Q: What does PW91 give for titanium tantalum niobium nitride (TiTaNb₅N₇) [No. 107] (P = 4 GPa)?
A: The atomic volume is 11 A^3/atom.